Compound & Space group & System & Theory & Remark & ΔH$_{f}$ [eV/atom] \\
\hline
Cu$_{2}$Bi$_{2}$ZrO$_{4}$Se$_{2}$ & I4/mmm, tetragonal & - & r2SCAN+D3(BJ) & - & -1.55 \\
Pb3Ag2Zn2P4 & P-3m1 & - & HSE & doubtful: it includes the strain energy of another functional's geometry & 0.01 \\
Au$_{2}$AgSb & P4/mmm, tetragonal & - & r²SCAN & - & 0.06 \\
SbTiO$_{3}$ & R3m, rhombohedral & - & MACE-MPA-0 (machine-learned potential) & - & -2.14 \\
Hf$_{3}$Ni & Cmcm, orthorhombic & - & r²SCAN & - & -0.23 \\
YSc$_{2}$AlC & P4/mmm, tetragonal & - & r²SCAN & - & -0.66 \\
Ti$_{3}$CoPd$_{2}$Ge$_{3}$ & Amm2, orthorhombic & - & TPSS & doubtful: it includes the strain energy of another functional's geometry & -0.69 \\
CeIrAl$_{4}$Ga$_{2}$ & P4/mmm, tetragonal & - & rVV10 & doubtful: a missing or small moment may come from starting with too little spin, or none & -0.59 \\
AlScGe$_{2}$O$_{7}$ & C2, monoclinic & - & HSE & doubtful: it includes the strain energy of another functional's geometry & -2.53 \\
BiPTe & Pnma, orthorhombic & - & GGA-PBEsol & - & 0.06 \\
orthorhombic CdSrBa$_2$Te$_4$ & Imma & Imma order with 46% unlike pairs & PET-OMat-S (machine-learned potential) & - & -1.34 \\
ordered Ca$_{2}$Cu$_{2}$Te$_{0.5}$S$_{0.5}$Se$_{2}$ & P$\bar{1}$, triclinic & - & GGA-PBEsol & - & -1.08 \\
PtAuPb$_{2}$ & P$\bar{3}$m1, trigonal & - & WC & - & -0.16 \\
La$_{2}$TiZnTa$_{2}$O$_{2}$ & P$\bar{4}$m2, tetragonal & - & SevenNet-l3i5 (machine-learned potential) & - & -0.70 \\
VSnS4 & I-4 & - & PET-OMat-S (machine-learned potential) & - & -0.47 \\
AuCuTe & Cmcm, orthorhombic & - & r²SCAN & - & 0.00 \\
NaCdI$_{3}$ & R$\bar{3}$, rhombohedral & - & LDA & - & -1.12 \\
Li$_{2}$ZnSi & F$\bar{4}$3m, cubic & - & PET-OMAD-S (machine-learned potential) & - & -0.29 \\
Ba3Lu2O6 & I4/mmm & - & MS0 & - & -3.21 \\
ordered Hg$_{0.25}$Zn$_{0.75}$Se$_{0.5}$Te$_{0.5}$ & Pmm2, orthorhombic & - & PET-OMat-S+D3(BJ) (machine-learned potential) & - & -0.40 \\
Pb$_{3}$Sn$_{2}$HgTe$_{6}$ & C2/m, monoclinic & - & r²SCAN & - & -0.33 \\
Ge$_{3}$SeTe$_{2}$ & P3m1, trigonal & - & r2SCAN+rVV10 & - & -0.08 \\
BaSnHf$_{2}$O$_{6}$ & Fm$\bar{3}$m, cubic & - & GGA-PBEsol & - & -2.99 \\
Ga$_{4}$N$_{2}$AsSb & Pmm2, orthorhombic & - & TM & doubtful: the cell isn't fully relaxed & -0.01 \\
ZnPb$_{4}$S$_{4}$Se & P1, triclinic & - & N12 & doubtful: it includes the strain energy of another functional's geometry & -0.43 \\
SrTa2As2O11 & Cm & - & HSE & - & -2.34 \\
ordered Ga$_{0.2}$Al$_{0.8}$As$_{0.8}$Sb$_{0.2}$ & Imm2, orthorhombic & - & GGA-PBEsol & - & -0.34 \\
C$_{22}$H$_{12}$Te$_{4}$ & P$\bar{1}$, triclinic & - & PET-OMat-S+D3(BJ) (machine-learned potential) & - & 0.15 \\
Pd$_{5}$SnPb & P4/mmm, tetragonal & - & PET-OMAD-S (machine-learned potential) & - & -0.37 \\
NaAg3HfS4 & Ima2 & - & SCAN & doubtful: it includes the strain energy of another functional's geometry & -0.80 \\
ZnFeIr$_{2}$ & Fm$\bar{3}$m, cubic & - & HSE & doubtful: it includes the strain energy of another functional's geometry & -0.38 \\
AgAlHBr$_{3}$ & P1, triclinic & - & BLYP & doubtful: it includes the strain energy of another functional's geometry & -0.78 \\